Calculated properties

We ran DFT-LDA on Cd2Hg2MgZn3Se8 (Cm) (remark: doubtful: it includes the strain energy of another functional's geometry) and found that its E_mix (ref. CdHgZn2Se4 and CdHgMg2Se4, both Pmm2) is 1.362 meV/atom.
We ran GGA-PBEsol on Cd2Hg2Mg3ZnSe8 (Cm, No. 8) (remark: doubtful: it includes the strain energy of another functional's geometry) and found that its E_mix (ref. CdHgZn2Se4 and CdHgMg2Se4, both Pmm2) is 1.400 meV/atom.